Computed values

At the HISS level, an O vacancy near the interface of Al2O3 on In-terminated InP(001) (3.3 Å into the amorphous Al2O3 from interface 2, the lower cation-terminated (001) face of InP against Al2O3, at a site bonded to 3 Al, Fermi level at the VBM of InP, against O2 molecules) (remark: one site in one model; a nearby site is lower; a lower state of another sort isn't counted; includes a wider rearrangement of the stack; a lower structure may be missing; not checked against measurements) shows a formation energy, charge state +2 of 3.31 eV.